Simulation summary

Task: estimate the HSE result for C3H3IO2 (space group Cmce).
Answer: computed bandgap energy 3.6 eV

Task: estimate the r²SCAN+rVV10 result for AgCa2ScTe4 (space group P2/m).
Answer: computed bandgap energy 0.4 eV

Task: estimate the HSE result for KNaHfF6 (space group P-31c).
Answer: computed bandgap energy 9.4 eV

Task: estimate the r²SCAN result for GeTiY (space group P4/nmm).
Answer: computed bandgap energy 0.0 eV